First-principles data

## Si(100)-(2×1):H,OH in which every dimer carries one OH and one H and every OH sits on the same side of the row, etch step (*Si)2(*SiH)Si(OH) + H2O(g) + H2O(g) → (*Si)2Si(OH)2 + *SiH2 + H2O(g) (H2O breaking the Si-Si dimer bond, with a second H2O as the proton's relay), 1.18 nm² cell
transition-state theory on ωB97M-V//r²SCAN+rVV10 with a CCSD(T) cluster correction results
remark: r2SCAN+rVV10 missed its lab check on barriers; a higher saddle may lie on the way
log10 of the rate constant of crossing the barrier in s⁻¹ (from the adsorbed state, 25 °C): -17.5
log10 of the rate constant of crossing the barrier in s⁻¹ (from the adsorbed state, 250 °C): -4.9
log10 of the rate constant of crossing the barrier in s⁻¹ (from the adsorbed state, 600 °C): 1.7